Computed values

Formula; Space group; System; Theory; CBM depth below vacuum [eV]
Na2BaSiSe4; I-42m; (100) surface, 11.1 Å film; DFT (r2SCAN); 3.24
Li₃LaAs₂(101̄0) slab; P3̄m1; 7.5 Å thin film; r2SCAN+D3(BJ); 3.03